Q: What does r2SCAN give for yttrium molybdenum oxide (Y$_5$Mo$_2$O$_{12}$) (space group C2/m)?
A: The density is 5.50 g/cm³, the energy above competing phases is -34 meV/atom and the cohesive energy is 6.82 eV/atom.

Task: estimate the r2SCAN result for H in an interstitial position in Ho-Fe-Al compound Ho$_2$FeAl$_8$ (space group P4/mmm) (remark: in a cell of 22 atoms).
Answer: binding energy of one added H atom -0.10 eV and volume that one added H atom takes up 0.2 Å³

Q: What does the study of doping limits (r2SCAN, against HSE06's band edges) give for barium hafnium titanium oxide (Ba$_2$HfTiO$_6$) (space group Fm$\bar{3}$m)?
A: The p-type doping limit above the valence-band top is 0.85 eV and the n-type doping limit below the conduction-band bottom is -0.56 eV.

Q: What does r2SCAN give for nickel silicide (NiSi$_{64}$) (space group R$\bar{3}$m)?
A: The magnetic moment is 0.00 μB per atom.

Task: estimate the r2SCAN+rVV10 result for Sr$_2$Zn$_3$As$_2$O$_2$ (space group I4/mmm).
Answer: density 5.90 g/cm³, energy above competing phases -12 meV/atom and cohesive energy 3.81 eV/atom

Q: What does r2SCAN give for a (101) slab of Pr-Pd-Sn compound PrPdSn (space group Pnma)?
A: The surface energy is 0.90 J/m².

Q: What does r2SCAN+rVV10 give for tungsten molybdenum oxide (W$_{11}$MoO$_{36}$) (space group Pmmm)?
A: The density is 6.27 g/cm³, the energy above competing phases is 65 meV/atom and the cohesive energy is 6.43 eV/atom.

Q: What does r2SCAN+U give for a (0001) slab of ilmenite-type zinc metatitanate (space group R$\bar{3}$)?
A: The adsorption energy of H2O on a metal or metalloid ion is -0.82 eV, the adsorption energy of NH3 on a metal or metalloid ion is -1.10 eV and the adsorption energy of H2O on a metal or metalloid ion less that of NH3 is 0.27 eV.

Task: estimate the HSE06 result for NiIrCl6 (space group P-31c).
Answer: calculated least direct gap 0.63 eV

Task: estimate the r2SCAN+rVV10 result for wurtzite-kesterite Ag$_2$ZnSiS$_4$.
Answer: energy of the cheapest swap of two unlike atoms 0.52 eV

Q: What does a hydrogen-like model (on r2SCAN's band mass) give for Au in an interstitial position in MgSiAsP (space group I2$_1$2$_1$2$_1$) (remark: a hydrogen-like estimate)?
A: The defect's donor level, below the conduction-band bottom is 0.04 eV and the defect's deepest level, from the nearer band edge is 0.04 eV.

Task: estimate the r2SCAN result for a (100) slab of lithium iron tungsten oxide (Li$_2$Fe$_2$W$_3$O$_{12}$) (space group Pbcn).
Answer: adsorption energy of H2O by the try's functional -0.60 eV

Task: estimate the RPBE result for the (112) surface of SrZnIn3 (space group I4mm).
Answer: adsorption energy of whole NH3 in RPBE -0.57 eV

Task: estimate the r2SCAN result for zircon-type bismuth vanadium tetraoxide.
Answer: bulk modulus 125 GPa
In the lab, BiVO4 (C2/c) shows a bulk modulus of 150 GPa.

Q: What does r2SCAN give for InGa2AlO6 (space group C2/c)?
A: The density is 5.69 g/cm³, the energy above competing phases is 38 meV/atom and the cohesive energy is 5.17 eV/atom.

Task: estimate the r2SCAN result for Zr4GeC2 (space group Cmcm).
Answer: volume 16.4 Å³ per atom